Simulation summary

At the ADP (force field) level, Ta7Cu6 (R-3m) shows a volume of 15.6 Å3/atom. At the MACE-MPA-0 (machine-learned potential) level, monoclinic Nb₂HfO₆ (C2/c) shows a bulk modulus B of 135 GPa. At the SevenNet-l3i5 (machine-learned potential) level, monoclinic Cu₂HgGeS₂Te₂ (C2) shows a volume of 24.6 Å3/atom. At the LDA level, trigonal RbMgBiCl₆ (P312) (P = 1.5 GPa) shows a calculated band gap Eg of 3.70 eV. According to SCAN, triclinic Zn₄TeSSe₂ (P1) (remark: doubtful: it includes the strain energy of another functional's geometry) has an energy measured from that of the Pm ordering with an unlike-pair fraction of 62% of -4.118 meV atom⁻¹. According to HSE06+D3(BJ), Hf4S5Te3 (P3m1) has a density of electronic states g(E) within roughly 0.4 eV on either side of the Fermi level of 0.179 states/eV per atom. According to SevenNet-0 (machine-learned potential), orthorhombic K₂In₂O₂TeS (Pmm2) has a bulk modulus B of 31 GPa. At the PET-MAD-S 1.6 (machine-learned potential) level, trigonal Ta₂WSiC₄ (P3m1) (+1.5% (0001) biaxial strain) shows a volume of 13.0 Å3/atom.